First-principles data

compound & system & functional & remark & isotropic ³¹P hyperfine coupling constant [MHz] & dipolar ³¹P hyperfine coupling T (A∥ = A$_{iso}$ + 2T) [MHz] \\
\hline
zinc-blende gallium phosphide & pair made of substitutional S on the P site and substitutional S on the P site, charge +1, spin 1/2, about C2v symmetry, nucleus: P with 4 Ga at 2.36 Å, 5.97 Å from the atom with the most spin, mean of 4 alike & DD-PBE0 on HSE06 geometries & this charge is never the stable one; the isotropic part lacks core polarization & 41.8 & 2.30 \\